Within r²SCAN, Na_W in a-WSi2 (mean over sites) (remark: not checked against measurements; a learned potential made the glass; the glass settled further at some sites; some hops don't start from their lowest state; sites were chosen for an easy hop of the host's atom) is found to have a barrier to hop into a neighbouring W vacancy of 1.12 eV.